Simulation summary

With HSE06, we obtain for melilite-type Ba2CoGe2O7 a theoretical Eg of 3.71 eV.
With HSE06, we obtain for monoclinic KNaNpSe3 (#11) a theoretical Eg of 1.79 eV.
Calculations on tetragonal V4Cr3Al (#123) with r²SCAN yield a theoretical Eg of 0.00 eV.
With r²SCAN, we obtain for orthorhombic Y5Pd4Ge6 (#71) a theoretical Eg of 0.00 eV.
Calculations on monoclinic Tl2PrPmS4 (#10) with HSE06 (remark: 4f levels left out) yield a theoretical Eg of 2.11 eV.
Calculations on Rb2AgLuF6 (Fm-3m) with r²SCAN yield a theoretical Eg of 3.29 eV.
Calculations on RbPbCuCl6 (C2) with HSE06 yield a theoretical Eg of 0.93 eV.
Calculations on tetragonal YZr2Ga2 (#127) with r²SCAN yield a theoretical Eg of 0.00 eV.
Calculations on rhombohedral Na3Li3MgCl8 (#166) with r²SCAN yield a theoretical Eg of 6.39 eV.
Calculations on rhombohedral LiMn3(HSeO3)6(SeO3)2 (#148) with HSE06 yield a theoretical Eg of 3.27 eV.
With HSE06, we obtain for triclinic RbSbBrF3 (#2) a theoretical Eg of 4.77 eV.
Calculations on Cs2TlWCl6 (Fm-3m) with r2SCAN+U+rVV10 yield a theoretical Eg of 3.82 eV.
With HSE06, we obtain for Ti3Fe4As4 (Pm) a theoretical Eg of 0.00 eV.
With HSE06, we obtain for monoclinic BaAg2SiSe3S (#8) a theoretical Eg of 1.40 eV.
Calculations on hexagonal SiO2 (#182) with HSE06 yield a theoretical Eg of 7.32 eV. In experiments on SiO2 (hexagonal, P3121), the band gap is 8.9 eV (direct).
With HSE06, we obtain for Ba2RuAgN (P4/mmm) a theoretical Eg of 0.00 eV.